First-principles data

At the r²SCAN level, FePt₆Cu₅ (Immm, orthorhombic) shows an electrons per atom (filled shells, Fe 3d) of 6.4, a band centre from the Fermi level (filled shells, Fe 3d) of -4.09 eV, an electrons per atom (filled shells, Pt 5d) of 9.1, a band centre from the Fermi level (filled shells, Pt 5d) of -3.21 eV, an electrons per atom (filled shells, Cu 3d) of 9.7 and a band centre from the Fermi level (filled shells, Cu 3d) of -2.42 eV.

At the r²SCAN level, Na₂MgSi₅O₁₂ (P2/c, monoclinic) shows a calculated band gap of 5.92 eV.